Crystal	Symmetry	System	Functional	Remark	Result
V5Al3	I-4m2	-	PBEsol	-	N(E) within ~0.2 eV of EF 0.719 states/eV per atom; Voigt–Reuss–Hill shear modulus 58.21 GPa; VRH-averaged elastic modulus E 156.0 GPa; single-crystal elastic constant C11 188.3 GPa; single-crystal elastic constant C12 168.9 GPa; single-crystal elastic constant C13 129.0 GPa
Ga2Sn2Bi (100) surface	No. 127	thickness t = 8.6 Å	r2SCAN+SOC	-	N(E) within ~0.2 eV of EF 0.453 states/eV per atom
Au3Sb2 (010) surface	No. 55	thickness t = 16.8 Å	r2SCAN	doubtful	N(E) within ~0.2 eV of EF 0.383 states/eV per atom
VMo (110) surface	No. 221	thickness t = 12.9 Å	vdW-DF3-opt2	-	N(E) within ~0.2 eV of EF 0.897 states/eV per atom
Y2ZrCo2	Immm	(100) surface, 7.5 Å film	vdW-DF-C09	-	N(E) within ~0.2 eV of EF 1.043 states/eV per atom
Sc3SnO	P4/mbm	(101) surface, 12.7 Å film	r2SCAN+rVV10	-	N(E) within ~0.2 eV of EF 0.855 states/eV per atom
Ta2NbCN2	P3m1	(11-20) surface, 8.9 Å film	optB88-vdW	-	N(E) within ~0.2 eV of EF 0.480 states/eV per atom
Mo2Co3Si4 (010) surface	No. 44	thickness t = 5.8 Å	SOGGA	-	N(E) within ~0.2 eV of EF 0.709 states/eV per atom
RhZn2Ga	P63/mmc	-	HSE12s	-	N(E) within ~0.2 eV of EF 0.379 states/eV per atom
WTaAs3	C2/m	(100) surface, 11.0 Å film	HISS	-	N(E) within ~0.2 eV of EF 0.388 states/eV per atom
Rh3Si (101) surface	No. 140	thickness t = 4.3 Å	HSE06	-	N(E) within ~0.2 eV of EF 0.716 states/eV per atom
HfZr3Nb	P-1	(010) surface, 7.0 Å film	r2SCAN+SOC	-	N(E) within ~0.2 eV of EF 1.204 states/eV per atom
LiBi	P4/mmm	(110) surface, 11.8 Å film	r2SCAN+SOC	-	N(E) within ~0.2 eV of EF 0.393 states/eV per atom
FeB2	-	slab cut parallel to the (10-10) plane, ~10 Å thick, outermost Fe replaced by Mn	r2SCAN+SOC	-	N(E) within ~0.2 eV of EF 0.280 states/eV per atom; maximum local spin moment 1.894 Bohr magnetons; magnitude of the largest atomic orbital magnetic moment 0.007 Bohr magnetons
PdNiCu2 (11-20) surface	No. 166	thickness t = 7.8 Å	PBEsol	-	N(E) within ~0.2 eV of EF 0.985 states/eV per atom; spin polarisation of the electronic states near the Fermi level -43.54 %; maximum local spin moment 0.529 Bohr magnetons
Mg5Pd4Ni (101) surface	No. 123	thickness t = 11.8 Å	r2SCAN	doubtful	N(E) within ~0.2 eV of EF 0.413 states/eV per atom